Calculated properties

Task: estimate the MACE-MPA-0 (machine-learned potential) result for BaRuRhP2 [I-4m2] (remark: without LO-TO splitting).
Answer: highest optical phonon frequency at Γ 325 cm^-1

Task: estimate the HSE06+D3 result for Pb2ZnI6 [#162].
Answer: mean atomic volume 41 A^3/atom